{"formula": "amorphous Ga-Zn oxide (Ga:Zn = 2:1)", "case": "Ga atom (bonded to 5 O at 1.85 to 2.01 Å), defect-free, quenched sample 6", "xc": "DFT-r2SCAN", "remark": "such values missed their lab check; a learned potential made the glass", "⁷¹Ga quadrupole coupling constant (C_Q) [MHz]": -9.3, "EFG asymmetry parameter η": 0.65}
{"formula": "non-crystalline Ga2O3", "case": "Ga atom (bonded to 5 O; to 4 O without the defect; 3.93 Å from the defect) at an O vacancy (charge +2; the missing O was bonded to 3 Ga; nearest metals Ga at 1.9 Å, Ga at 2.1 Å, Ga at 2.4 Å, Ga at 3.5 Å and Ga at 3.5 Å)", "xc": "LAK on r2SCAN geometries", "remark": "such values missed their lab check; a learned potential made the glass", "⁷¹Ga quadrupole coupling constant (C_Q) [MHz]": 8.3}
{"formula": "amorphous ternary oxide containing indium and gallium in a mole ratio of 1 to 5", "case": "Ga atom (bonded to 4 O at 1.84 to 1.90 Å) (the higher in coupling of 2 such), defect-free, quenched sample 5", "xc": "DFT-r2SCAN", "remark": "such values missed their lab check; a learned potential made the glass", "⁷¹Ga quadrupole coupling constant (C_Q) [MHz]": -10.2, "EFG asymmetry parameter η": 0.71}
{"formula": "a-InGaZnO (In:Ga:Zn = 1:4:1)", "case": "Ga atom (bonded to 5 O; 3.94 Å from the defect) at an O vacancy (charge 0; the missing O was bonded to 1 In, 1 Ga and 2 Zn; nearest metals Zn at 1.7 Å, In at 1.7 Å, Zn at 1.8 Å, Ga at 2.4 Å and Ga at 3.6 Å)", "xc": "DFT-r2SCAN", "remark": "such values missed their lab check; a learned potential made the glass", "⁷¹Ga quadrupole coupling constant (C_Q) [MHz]": 15.9, "EFG asymmetry parameter η": 0.69}
{"formula": "amorphous ternary oxide containing gallium and zinc in a mole ratio of 5 to 1", "case": "Ga atom (bonded to 4 O; 3.89 Å from the defect) at interstitial H (charge +1; as a hydroxyl; nearest metals Ga at 2.3 Å, Zn at 2.3 Å, Ga at 2.6 Å, Ga at 2.7 Å and Ga at 2.8 Å)", "xc": "DFT-r2SCAN", "remark": "such values missed their lab check; a learned potential made the glass; includes a lasting rearrangement of the glass", "⁷¹Ga quadrupole coupling constant (C_Q) [MHz]": 15.8, "EFG asymmetry parameter η": 0.74}